We ran DFT (r2SCAN) on a (0001)-oriented surface of rhombohedral CaLa2Co in R3m, No. 160 and found that its surface energy σ is 0.37 J/m2.
We ran DFT (r2SCAN) on monoclinic Sc5GeTe5 in C2/m, No. 12 and found that its energy width ΔE of the transparent range above the lowest plasmon resonance is 0.02 eV, its width of the spectral range with hyperbolic behavior is 0.00 eV, its chroma √(a*² + b*²) is 1, its lightness L* is 69, its CIE a* is -1 and its b* color value (+ yellow, − blue) is 0.0.